Simulation summary

compound & system & functional & remark & result \\
\hline
clean cubic TaN(100) in a distorted geometry & surface Ta atom (bonded to 4 N, and to C of the adsorbate; 0.7 Å below the adsorbate-free surface's top heavy atom; one of 2 alike) beside reacted CF2 (split into C (on N and Ta) and 2 × F (on Ta)), coverage = 0.65/nm2 & RPBE ΔSCF on r²SCAN+rVV10 geometries & its lab check passed, but had no case like this; the thin slab distorts; the surface is metastable, as it has a lower form; the slab is probably too thin, so it may be 0.4 eV off; its calibration, in a metal, may not carry over; other products may be lower & Ta 4f7/2 core-level binding energy relative to EF (calibrated against one experimental peak) 23.48 eV \\
bare Ta(110) & surface Ta atom (bonded to 10 Ta, and to F and Mo of the adsorbate; 0.1 Å above the adsorbate-free surface's top heavy atom; one of 2 alike) beside reacted MoF6 (split into F4Mo (on Ta) and 2 × F (on Ta)), coverage 0.81 per nm² & r²SCAN ΔSCF on r²SCAN+rVV10 geometries & its lab check passed, but had no case like this; other products may be lower & Ta 4f7/2 core-level binding energy relative to EF (calibrated against one experimental peak) 22.14 eV; Ta 4f7/2 binding energy shift relative to the substrate peak 0.57 eV; initial-state contribution to the Ta 4f7/2 core-level shift relative to the substrate peak 0.55 eV; final-state (screening) contribution to the Ta 4f7/2 binding energy shift from the substrate line 0.02 eV \\